Formula & Symmetry & Method & Energy of formation [eV per atom] \\
\hline
Ti$_5$O$_7$ & C2/m & r²SCAN & -3.08 \\
TlBiSn$_6$Te$_8$ & Fm$\bar{3}$m & r²SCAN+rVV10 & -0.29 \\
Ba$_6$Mg$_2$MnSnMo$_2$O$_{18}$ & Immm & r²SCAN & -2.74 \\
Li$_{17}$Mg$_{18}$Ni$_4$ & I4/mmm & PBEsol & -0.03 \\